{"compound": "BaPtIn2", "space_group": "Cmcm", "method": "GGA-PBE", "theoretical band gap E_g [eV]": 0.00}
{"compound": "HfTi3CN3", "space_group": "Pm-3m", "method": "r²SCAN", "solar-weighted absorptance of a planar surface [%]": 36, "Q_LSP (−ε′/ε″) at 633 nm": 0.84, "spectral reflectance at 633 nm [%]": 55, "reflectance contrast between polarisations at 633 nm [points]": 0, "intermediate-to-maximum principal plasma frequency ratio": 1}
{"compound": "Ca6La6O3(BO3)8", "space_group": "P-62m", "method": "r²SCAN", "high-frequency dielectric constant ε_∞ (r2SCAN)": 3.46}
{"compound": "K2Ag3BH4", "space_group": "R3", "method": "r2SCAN+rVV10, from the optical spectrum", "Drude plasma frequency [eV]": 4.78}
{"compound": "LiPb2InS4", "space_group": "C2/m", "method": "r²SCAN", "high-frequency dielectric constant ε_∞": 9.04}
{"compound": "Cs2ScGaI6", "space_group": "R-3", "method": "r2SCAN+rVV10", "net magnetization [μB per atom]": 0.00}
{"compound": "Ca3MgHg4", "space_group": "Im-3m", "method": "r2SCAN, from the optical spectrum", "Drude plasma frequency [eV]": 6.60}
{"compound": "LiPt2Cd5", "space_group": "R-3m", "method": "r²SCAN", "formation enthalpy [eV/atom]": -0.34}
{"compound": "FGT", "space_group": "P63/mmc", "method": "r2SCAN+rVV10", "transport spin polarization [%]": 66, "RMS Fermi velocity v_F,rms [10⁵ m/s]": 4.62, "min. plasma freq. over all directions [eV]": 2.11, "resistivity scaling figure of merit ρ_0 × λ [10⁻¹⁶ Ω m²]": 22.5, "resistivity–mean free path product along the most favorable axis [10⁻¹⁶ Ω m²]": 17.4, "resistivity × electron MFP, worst axis [10⁻¹⁶ Ω m²]": 53.7}
{"compound": "CuAlBr4", "space_group": "P-42c", "method": "r²SCAN", "formation enthalpy [eV/atom]": -0.99}
{"compound": "LiAuIn4", "space_group": "I4/mcm", "method": "r²SCAN", "density [g/cm3]": 8.24, "signed distance to the hull of all other phases (positive above) [meV/atom]": 25, "cohesive energy E_c [eV/atom]": 2.70, "density of states at the Fermi energy [per eV per atom]": 0.31}
{"compound": "CsLuF4", "space_group": "P21/c", "method": "r²SCAN", "formation enthalpy [eV/atom]": -3.90}
{"compound": "RbCaI3", "space_group": "Pnma", "method": "r²SCAN", "mean effective mass ratio max(m_e*, m_h*)/min(m_e*, m_h*)": 3.67, "heavier-carrier mean m* [m₀]": 4.91}
{"compound": "Te2Se", "space_group": "R3m", "method": "HSE06+D3", "theoretical smallest direct band-gap energy E_g,dir [eV]": 0.91, "density [g/cm3]": 6.46, "signed distance to the hull of all other phases (positive above) [meV/atom]": 93}
{"compound": "Ba2Al2GeSi", "space_group": "P-6m2", "method": "anisotropic Eliashberg theory in PBEsol", "anisotropic Eliashberg T_c [K]": 4.2}
{"compound": "zirconium oxide", "space_group": "P21/m", "system": "temperature: 600", "method": "Boltzmann equation in r2SCAN", "orientationally averaged κ_lat at 600 K from r2SCAN [W/mK]": 6.4}